[r2SCAN meta-GGA] Sb on Ru's site in amorphous Ru37Ta37N26, mean over sites (remark: a learned potential made the glass): Bader charge of Sb = -0.21 e, Bader volume of Sb = 19.1 Å³, magnetic moment of Sb = 0 μB, distance from Sb to its nearest atom = 2.61 Å